Simulation summary

Q: What does r2SCAN+rVV10 give for an Al atom (bonded to C, and to 3 Cu of the surface) of intact adsorbed AlMe on uncovered (111) face of copper (at a coverage of 1.14/nm²)?
A: The bond length Al-C is 1.94 Å, the shortest bond length Al-Cu (to the surface) is 2.40 Å, the longest bond length Al-Cu (to the surface) is 2.42 Å and the height above the adsorbate-free surface's top heavy atom is 1.9 Å.